{"compound": "AlIn2GaSe2S2", "space_group": "Cm, #8", "method": "r2SCAN+D3(BJ)", "harmonic mean of the directional hole effective masses [m_0]": 0.379}
{"compound": "CsPbInBrCl5", "space_group": "P1", "method": "r2SCAN", "remark": "doubtful", "harmonic mean of the directional hole effective masses [m_0]": 7.499}
{"compound": "NbV3O10", "space_group": "P1, #1", "method": "AM05", "harmonic mean of the directional hole effective masses [m_0]": 2.795}
{"compound": "Lu2MoWN6", "space_group": "R3, #146", "method": "LDA", "remark": "doubtful", "harmonic mean of the directional hole effective masses [m_0]": 0.928}